Calculated properties

Within transition-state theory on r2SCAN+rVV10, the reaction HfCl4 → HfCl3* + Cl* at a full inhibitor layer of benzaldehyde (bound by benzaldehyde → C7H5O* + ½ H2; 2.5 per nm²), less one molecule per cell, on bare Ru(0001) (1.57 nm² cell, gas at 10 Pa) (remark: not checked against measurements; an unconfirmed saddle; other bonds change too; the inhibitors move aside, over an unknown barrier; with estimated vibrations) is found to have a log10(k_−1/s⁻¹) for the reverse step at 250 °C of 2.0.
Ni(NH2)(g) + e⁻ → Ni(g) + NH2⁻(g) was studied in ωB97M-V//ωB97X-D3(BJ) (remark: not checked against measurements; the double hybrid and the other functionals disagree), where its minimum energy thermochemically required for the reaction at 0 K equals 2.17 eV.
Within B3LYP-D4/C-PCM, the reaction Si(OH)3-SiH3 + NH2O⁻ (Si-Si cleavage, aqueous, Si cluster model) (3 further explicit waters, etchant at 1 mol/L, associative path) (remark: this method missed its lab check; B3LYP-D4 and ωB97M-V disagree, so the saddle may be misplaced) is found to have a ΔG(lower → upper point) at T = 25 °C using the barrier-determining pair from ωB97M-V of 73.4 kJ/mol.
Off-center substitutional F at the Al site in tetragonal Al3Ru2 in I4/mmm (the 4e Al site) was studied in RPBE + defect scattering theory (remark: not checked against measurements), where its direction-averaged residual resistivity per atomic percent in the dilute limit equals 46.5 μΩ cm per at.%.
Within r2SCAN + defect scattering theory, chlorine at an interstitial site (Cl_i) in trigonal Al3Pt2 in P-3m1 (remark: not checked against measurements; a host atom left its site as it relaxed; spin-orbit coupling would change it) is found to have a direction-averaged residual resistivity per atomic percent in the dilute limit of 43.0 μΩ cm per at.%, a dilute-limit defect resistivity per at.% for current along a of 33.0 μΩ cm per at.% and a Δρ0,c per at.% in the dilute limit of 63.0 μΩ cm per at.%.
Within HISS, a substitutional fluorine impurity (F_O) in an amorphous oxide of In and Zn in the atomic ratio 1:3 (mean over sites) (remark: a learned potential made the glass; not checked against measurements; some sites trap no further electrons; some of its traps are shallow in r2SCAN, and may ionise in a larger cell) is found to have a (+/-) CTL below the CBM of -0.97 eV.
Within r2SCAN-D4//PBE0-D3(BJ), the gas-phase reaction LaCp3(PH3) → LaCp3 + PH3 (remark: not checked against measurements) is found to have a BDE at 298 K of 48.0 kJ/mol.
The band of the Si-O stretch of OH bonded to Si (mixed with the motion of the slab's own bonds; the 3rd highest in wavenumber of 3 such; 2 modes per cell) at the reacting site after the step O-SiHCl2* + H2O → O-SiHCl(OH)* + HCl (earlier: SiHCl3 binds at O-H and loses Cl as HCl) on amorphous SiO2 surface with 4.1 OH groups per nm² (1.5 nm² cell) was studied in DFT-PBEsol (remark: one small patch, and a learned potential made the glass; the product may have lower forms), where its average length of the stretching bonds equals 1.630 Å.
Within transition-state theory on r2SCAN+rVV10 (no better than guessing on published processes), the initial uptake of tricarbonyl(trimethylenemethane)ruthenium after the inhibitor benzaldehyde (100 Pa; a full layer wherever it stays) on bare Ru(0001) against SiOCH (modelled by methylated amorphous SiO2 with 2.8 Si-CH3 and 1.4 OH per nm²) (precursor at 10 Pa) (remark: this method missed its lab check on sticking probabilities; first steps on ideal surfaces, not a film's selectivity; one patch of a glass that a learned potential made; the slab may have a lower form; this approach missed its lab check on selectivity; uptake on Ru(0001) may be too high; uptake on SiOCH is rough) is found to have a log10 of the relative uptake rate on Ru(0001) versus SiOCH at 150 °C of -6.5.
C2H2 adsorbate on a hydroxylated monoclinic HfO2(-111) surface with terminal and bridging OH coverages of 2.3 and 2.3 per nm², respectively (coverage 0.76 per nm², intact) was studied in RPBE-D3//r2SCAN+rVV10 (remark: not checked against measurements; a bond of the surface opens), where its adsorption energy E_ads (negative = exothermic) equals -0.38 eV.
the Pt + Bi system (two neutral atoms in free space) (lowest electronic state found, head-on collision, by centre-of-mass energy) was studied in scalar-relativistic Hartree-Fock (remark: not checked against measurements; lacks spin-orbit coupling, which matters here), where its minimum interatomic separation R_min in a collision at 1 eV equals 2.217 Å, its minimum interatomic separation R_min in a collision at 3 eV equals 2.067 Å, its minimum interatomic separation R_min in a collision at 10 eV equals 1.839 Å, its minimum interatomic separation R_min in a collision at 30 eV equals 1.605 Å and its minimum interatomic separation R_min in a collision at 100 eV equals 1.327 Å.
the gas-phase dissociation SiF(OMe)2⁻ → SiF(OMe)⁻ + OCH3 was studied in ωB97M-V//ωB97X-D3(BJ) (remark: not checked against measurements), where its E_diss at 0 K equals 4.52 eV.